Computed values

1. BaCu2Al, slab model of the (10-10) surface, ~7 Å thick, indexed on the ordered crystal's axes, outermost Cu replaced by Au: HSE12s vacuum work function 3.23 eV
2. CaScSe2 [R-3m, no. 166], (10-10) surface, 3.4 Å thick film: HSE06 vacuum work function 3.91 eV